Compound  Space group  System  Method  Remark  Result
WPt3  P63/mmc  Nb substituting for W, 1 in 6  HSE06  -  DOS within ~0.4 eV of EF 0.390 states/eV per atom
As₃La₈PSe₄  R3̄m  -  r2SCAN+rVV10  -  DOS within ~0.4 eV of EF 0.421 states/eV per atom
Ag₃AlCu₃  R3m  palladium replacing silver (site 3 of 3), 1 out of 12  HSE06  -  DOS within ~0.4 eV of EF 0.230 states/eV per atom
Ba2Au3Cu  Fmmm  neutral H interstitial, 36-atom cell  r2SCAN+SOC  -  DOS within ~0.4 eV of EF 0.380 states/eV per atom
Ag₂Co₅Ni₃  P3m1  cadmium replacing silver (next to 6 Ag, 3 Co and 3 Ni), Cd doping level: 25%  TASK  -  DOS within ~0.4 eV of EF 0.784 states/eV per atom; electron spin polarization in an energy window around EF -68.68 %; net μ_spin per cell 22.05 μ_B; maximum spin magnetic moment on a single atom 1.934 μ_B
TiCoNi2Al4  P4/mmm  -  r2SCAN+rVV10  -  DOS within ~0.4 eV of EF 0.532 states/eV per atom
CaIn₆Sn  P4/mmm  neutral vacant indium site (site 2 of 2), 32-atom simulation cell  HSE06  -  DOS within ~0.4 eV of EF 0.393 states/eV per atom
GaGeSb  P3̄m1  arsenic replacing germanium, 1 out of 8  HSE06  -  DOS within ~0.4 eV of EF 0.108 states/eV per atom
HfPd₂PtTe₈  P3m1  neutral vacant palladium site (site 1 of 2), 36-atom simulation cell  PBEsol  -  DOS within ~0.4 eV of EF 0.445 states/eV per atom
Heusler Fe₂MnSi  -  -  WC  -  DOS within ~0.4 eV of EF 0.802 states/eV per atom; electron spin polarization in an energy window around EF 84.60 %; maximum spin magnetic moment on a single atom 2.342 μ_B
CoNi₂Pt  P4/mmm  neutral vacant nickel site, 32-atom simulation cell  r2SCAN+rVV10  -  DOS within ~0.4 eV of EF 0.895 states/eV per atom; electron spin polarization in an energy window around EF -70.42 %; net μ_spin per cell 32.2 μ_B; maximum spin magnetic moment on a single atom 2.215 μ_B
Ag9In4  P-43m  neutral Ag interstitial, 52-atom cell  PBEsol  doubtful  DOS within ~0.4 eV of EF 0.246 states/eV per atom
ZrCrNi4  F-43m  -  OFR2  not the ground state  DOS within ~0.4 eV of EF 0.977 states/eV per atom; electron spin polarization in an energy window around EF 6.81 %; maximum spin magnetic moment on a single atom 3.416 μ_B
LaScCu4  Cmmm  Ni substituting for Cu, 1 in 16  PBEsol  -  DOS within ~0.4 eV of EF 0.673 states/eV per atom
Cu₈GaGe₂  Immm  -  r²SCAN  -  DOS within ~0.4 eV of EF 0.265 states/eV per atom
EuTaO4  C2/c  Cl substituting for O (3-fold site), 1 in 16  PBEsol  -  DOS within ~0.4 eV of EF 1.194 states/eV per atom; electron spin polarization in an energy window around EF 100 %; net μ_spin per cell 25 μ_B; maximum spin magnetic moment on a single atom 6.189 μ_B
BaGe₂Ni₃  P6₃/mmc  -  r²SCAN  -  DOS within ~0.4 eV of EF 0.611 states/eV per atom
anti-rutile NTi₂  -  vanadium replacing titanium, V doping level: 12.5%  PBEsol  -  DOS within ~0.4 eV of EF 0.517 states/eV per atom
Sr2Pd3AgBi4  P-4m2  -  r²SCAN  -  DOS within ~0.4 eV of EF 0.418 states/eV per atom
Si₂W  Cmcm  -  LAK  -  DOS within ~0.4 eV of EF 0.311 states/eV per atom
Y2PTe  R3m  -  LDA  -  DOS within ~0.4 eV of EF 0.436 states/eV per atom
MoAl12  Im-3  Co substituting for Al, 8.33% Co  LDA  -  DOS within ~0.4 eV of EF 0.485 states/eV per atom
CuIn4AlO8  F-43m  -  HSE06  -  DOS within ~0.4 eV of EF 0.330 states/eV per atom; maximum spin magnetic moment on a single atom 0.047 μ_B
AgCu₃Sb₄Sr₂  P4̄m2  neutral vacant copper site (5-fold site), 30-atom simulation cell  PBEsol  -  DOS within ~0.4 eV of EF 0.348 states/eV per atom